Simulation summary

1L-BiOCl in contact with Ni(100) was studied in r²SCAN+rVV10 with HSE06 band edges (remark: this method failed a lab check: a barrier's change between two contacts, against spectra), where its electron barrier equals -0.432 eV.

Within r²SCAN+rVV10 with HSE06 band edges, W(100) [Im-3m]/cubic PbS(100) (remark: this method failed a lab check: a barrier's change between two metals on one substrate) is found to have an electron barrier of 0.22 eV and a hole barrier of 0.08 eV.

When W on Ga2O3 (β) is measured, the Schottky barrier for electrons is 0.97 eV (single crystal, (-201) face, 298 K, W/Au contact, thermionic emission assumed). the W/β-Ga2O3(100) interface was studied in r²SCAN with HSE06 band edges (remark: this method failed its lab check), where its electron barrier equals 0.67 eV.

Within r²SCAN with HSE06 band edges, the Nb6C5/InGaAs2(001) interface (remark: this method failed its lab check) is found to have an electron barrier of -0.09 eV and a hole barrier of 0.61 eV.

Within r²SCAN with hybrid band edges, an amorphous Ti0.9Sr0.1O1.9 gate dielectric on GaN (remark: a learned potential made the glass; this method failed a lab check: barrier for electrons) is found to have an electron barrier of 0.726 eV.

tetragonal TaP(001)/tetragonal BaHfN2(001) was studied in r²SCAN+rVV10 with HSE06 band edges (remark: this method failed a lab check: a barrier's change between two metals on one substrate), where its electron barrier equals 1.78 eV and its hole barrier equals 0.36 eV.

cubic Au(110)/cubic Bi12SiO20(110) was studied in r²SCAN+rVV10 with HSE06 band edges (remark: this method failed a lab check: a barrier's change between two metals on one substrate), where its electron barrier equals 0.84 eV.

1L-PbI2 in contact with Nb(100) was studied in r²SCAN+rVV10 with HSE06 band edges (remark: the sheet didn't stay whole; this method failed a lab check: a barrier's change between two contacts, against spectra), where its electron barrier equals 0.885 eV.

Within r²SCAN+rVV10 with HSE06 band edges, tetragonal SrGa4(101)/rhombohedral GeSb2Te4(0001) (remark: this method failed a lab check: a barrier's change between two metals on one substrate) is found to have an electron barrier of 0.00 eV and a hole barrier of 0.13 eV.

Within r²SCAN with HSE06 band edges, TiSi on InGaP2(001) (remark: this method failed a lab check: a barrier's change between two contacts on one III–V crystal; this method failed a lab check: a barrier's change between two nitrides or other such compounds on Si or Ge) is found to have an electron barrier of 0.82 eV and a hole barrier of 0.91 eV.

P-6m2 ZrTe(10-10) on Cmc21 Bi2SiO5(100) was studied in r²SCAN+rVV10 with HSE06 band edges (remark: this method failed a lab check: a barrier's change between two metals on one substrate), where its electron barrier equals 0.78 eV.

Within r²SCAN+rVV10 with HSE06 band edges, 1L-BiOBr in contact with Fe(110) (remark: this method failed a lab check: a barrier's change between two contacts, against spectra) is found to have an electron barrier of -0.633 eV.